First-principles data

Within r²SCAN, a Zn atom (bonded to 5 O; to 4 O without the defect; 2.76 Å from the defect) at interstitial H (charge -1; as a hydroxyl; nearest metals Zn at 2.0 Å, Zn at 2.3 Å, Zn at 2.5 Å, Zn at 2.5 Å and Zn at 2.8 Å) in amorphous In-Zn-O with In:Zn = 1:5 (remark: such values missed their lab check; a learned potential made the glass; it may ionize in a larger cell; metals trap two of the electrons, and in HSE06 such forms are almost never as stable as charge +1) is found to have a QCC C_Q for Zn-67 of 17.0 MHz and an asymmetry parameter of the nuclear quadrupole interaction of 0.81. A Zn atom (bonded to 4 O; to 5 O without the defect; 2.87 Å from the defect) at interstitial H (charge +1; as a hydroxyl; nearest metals Ga at 2.4 Å, Zn at 2.6 Å, Ga at 2.7 Å, Zn at 2.9 Å and Ga at 3.1 Å) in amorphous Ga-Zn oxide (Ga:Zn = 1:1) was studied in LAK on r2SCAN geometries (remark: such values missed their lab check; a learned potential made the glass; the sign means little, as η is near 1), where its QCC C_Q for Zn-67 equals -23.1 MHz. A Zn atom (bonded to 4 O; 2.34 Å from the defect) at interstitial H (charge +1; as a hydroxyl; nearest metals Zn at 2.3 Å, Zn at 2.4 Å, Ga at 2.6 Å, Zn at 2.7 Å and Zn at 3.1 Å) in amorphous Ga-Zn-O with Ga:Zn = 1:2 was studied in LAK on r2SCAN geometries (remark: such values missed their lab check; a learned potential made the glass; includes a lasting rearrangement of the glass), where its QCC C_Q for Zn-67 equals 21.4 MHz. Within HSE06 on r2SCAN geometries, a Zn atom (bonded to 4 O; 3.83 Å from the defect) at interstitial H (charge -1; as H on metal; nearest metals Zn at 1.7 Å, Ga at 1.7 Å, Ga at 2.8 Å, Ga at 3.0 Å and Ga at 3.4 Å) in amorphous Ga-Zn-O with Ga:Zn = 2:1 (remark: such values missed their lab check; a learned potential made the glass; usually not the lowest form at this charge) is found to have a QCC C_Q for Zn-67 of 15.9 MHz.